Computed values

Ag2GeMnTe4 (space group I-42m, No. 121) | r2SCAN meta-GGA | density 5.65 g/cm^3 | signed distance to the hull of all other phases (positive above) 13 meV/atom | cohesive energy 2.95 eV per atom
CHf2Tl MAX phase | r2SCAN meta-GGA | density 13.43 g/cm^3 | signed distance to the hull of all other phases (positive above) -44 meV/atom | cohesive energy 6.37 eV per atom | density of states at the Fermi level 0.23 per eV per atom [expt.: density 13.65 g/cm³ (M2AX (211 MAX phase), theoretical density from lattice parameters)]
intermetallic Co2Al (space group P-3m1, No. 164) | r2SCAN meta-GGA | density 7.00 g/cm^3 | signed distance to the hull of all other phases (positive above) 36 meV/atom | cohesive energy 4.67 eV per atom | density of states at the Fermi level 0.43 per eV per atom
Rb2Zn5As4 (rubidium zinc arsenide) (space group Cmcm, No. 63) | r2SCAN meta-GGA | density 5.45 g/cm^3 | signed distance to the hull of all other phases (positive above) 4 meV/atom | cohesive energy 2.29 eV per atom
Zr2B (zirconium boride) (space group R-3m, No. 166) | r2SCAN meta-GGA | density 6.28 g/cm^3 | signed distance to the hull of all other phases (positive above) 32 meV/atom | cohesive energy 6.34 eV per atom | density of states at the Fermi level 0.53 per eV per atom
Pb6Te5 (lead telluride) (space group C2/m, No. 12), spin polarisation off | r2SCAN+rVV10 | density 8.16 g/cm^3 | cohesive energy 3.15 eV per atom | density of states at the Fermi level 0.133 per eV per atom
BaCu2Te2 (barium copper telluride) (space group Pnma, No. 62) | r2SCAN meta-GGA | density 6.67 g/cm^3 | signed distance to the hull of all other phases (positive above) 28 meV/atom | cohesive energy 3.74 eV per atom
Cr2F5 (chromium fluoride) (space group C2/c, No. 15) | r2SCAN+U+rVV10 | density 3.80 g/cm^3 | signed distance to the hull of all other phases (positive above) 20 meV/atom
Al2S2Se (space group I4_1md, No. 109) | r2SCAN+rVV10 | density 2.72 g/cm^3 | signed distance to the hull of all other phases (positive above) 20 meV/atom | cohesive energy 4.42 eV per atom
FeAl2Se4 (iron aluminum selenide) (space group P-3m1, No. 164) | r2SCAN+rVV10 | density 4.35 g/cm^3 | signed distance to the hull of all other phases (positive above) 48 meV/atom | cohesive energy 4.09 eV per atom
La4Sb2Te (space group I4/mmm, No. 139) | revTPSS | density 6.58 g/cm^3 | density of states at the Fermi level 0.53 per eV per atom
ZrSe3 (zirconium selenide) (space group P2_1/m, No. 11) | r2SCAN+rVV10 | density 5.66 g/cm^3 | signed distance to the hull of all other phases (positive above) -62 meV/atom | cohesive energy 4.76 eV per atom
Ga4GeS4 (space group Pa-3, No. 205) | r2SCAN meta-GGA | density 4.17 g/cm^3 | signed distance to the hull of all other phases (positive above) 8 meV/atom | cohesive energy 3.69 eV per atom
Ge2S3 (space group Pnma, No. 62) | r2SCAN+rVV10 | density 3.87 g/cm^3 | signed distance to the hull of all other phases (positive above) 83 meV/atom | cohesive energy 3.75 eV per atom
AlCNSi (space group Pmn2_1, No. 31) | r2SCAN meta-GGA | density 3.24 g/cm^3 | signed distance to the hull of all other phases (positive above) 53 meV/atom | cohesive energy 6.08 eV per atom
orthorhombic InLiSe2 | r2SCAN+rVV10 | density 4.47 g/cm^3 | signed distance to the hull of all other phases (positive above) -55 meV/atom | cohesive energy 3.44 eV per atom [expt.: density 4.47 g/cm³ (orthorhombic)]
Ba2NiUO6 (space group Fm-3m) | r2SCAN+U | density 7.61 g/cm^3 | signed distance to the hull of all other phases (positive above) -7 meV/atom
CdZn3S4 (space group P3m1) | r2SCAN meta-GGA | density 4.33 g/cm^3 | signed distance to the hull of all other phases (positive above) 26 meV/atom | cohesive energy 3.06 eV per atom
La7Ni16 (space group I-42m) | r2SCAN meta-GGA | density 8.38 g/cm^3 | signed distance to the hull of all other phases (positive above) -16 meV/atom | cohesive energy 4.70 eV per atom | density of states at the Fermi level 0.56 per eV per atom
intermetallic Li3Ir (space group Fm-3m, No. 225) | r2SCAN meta-GGA | density 6.80 g/cm^3 | signed distance to the hull of all other phases (positive above) 271 meV/atom | cohesive energy 2.89 eV per atom | density of states at the Fermi level 0.16 per eV per atom
L10 MnPd | r2SCAN meta-GGA | density 9.12 g/cm^3 | signed distance to the hull of all other phases (positive above) -79 meV/atom | cohesive energy 4.21 eV per atom | density of states at the Fermi level 0.11 per eV per atom
MoO6RbSb (space group Ima2, No. 46) | r2SCAN meta-GGA | density 4.81 g/cm^3 | signed distance to the hull of all other phases (positive above) -22 meV/atom | cohesive energy 4.83 eV per atom
Zr3Cu4Ge4 (space group Immm) | r2SCAN meta-GGA | density 7.87 g/cm^3 | signed distance to the hull of all other phases (positive above) 11 meV/atom | cohesive energy 4.90 eV per atom | density of states at the Fermi level 0.44 per eV per atom
Zr6Sn2O (zirconium tin oxide) (space group P4/mnc, No. 128) | DFT (PBEsol) | density 7.59 g/cm^3 | signed distance to the hull of all other phases (positive above) 90 meV/atom | density of states at the Fermi level 0.56 per eV per atom
Sb8Se3 (space group R-3m) | r2SCAN+D4 | density 6.21 g/cm^3 | signed distance to the hull of all other phases (positive above) 22 meV/atom | density of states at the Fermi level 0.06 per eV per atom
CaIr2Si2 (calcium iridium silicide) (space group I4/mmm, No. 139) | r2SCAN meta-GGA | density 9.58 g/cm^3 | signed distance to the hull of all other phases (positive above) -115 meV/atom | cohesive energy 6.16 eV per atom | density of states at the Fermi level 0.25 per eV per atom
HfTe3 (hafnium telluride) (space group P2_1/m, No. 11) | r2SCAN+D4 | density 7.90 g/cm^3 | signed distance to the hull of all other phases (positive above) 22 meV/atom | density of states at the Fermi level 0.31 per eV per atom
FeB-type TiSi (space group Pnma) | r2SCAN meta-GGA | density 4.28 g/cm^3 | signed distance to the hull of all other phases (positive above) -45 meV/atom | cohesive energy 5.46 eV per atom | density of states at the Fermi level 0.24 per eV per atom [expt.: density 4.34 g/cm³ (FeB type)]
intermetallic Pu2Cu17 (space group R-3m, No. 166) | r2SCAN meta-GGA | density 10.07 g/cm^3 | signed distance to the hull of all other phases (positive above) 11 meV/atom | cohesive energy 3.86 eV per atom | density of states at the Fermi level 0.55 per eV per atom
MgP4 (magnesium phosphide) (space group P2_1/c, No. 14) | r2SCAN meta-GGA | density 2.49 g/cm^3 | signed distance to the hull of all other phases (positive above) -111 meV/atom | cohesive energy 3.45 eV per atom [expt.: density 2.56 g/cm³ (CdP4 type, powder, directly measured density)]
Hf2Al4C5 (hafnium aluminum carbide) (space group R-3m, No. 166) | r2SCAN meta-GGA | density 6.71 g/cm^3 | signed distance to the hull of all other phases (positive above) 19 meV/atom | cohesive energy 6.45 eV per atom | density of states at the Fermi level 0.16 per eV per atom
rock-salt ScSb (space group Fm-3m) | r2SCAN+rVV10 | density 5.50 g/cm^3 | signed distance to the hull of all other phases (positive above) -199 meV/atom | cohesive energy 4.64 eV per atom | density of states at the Fermi level 0.15 per eV per atom [expt.: cohesive energy 774 kJ/mol (heats of formation)]